According to DFT-HSE06, NaTaS3 (space group C2/c) has a calculated E_g (direct) of 2.25 eV, a calculated energy gap including spin-orbit interaction of 2.19 eV and a calculated direct gap E_g,dir with spin-orbit coupling included of 2.24 eV.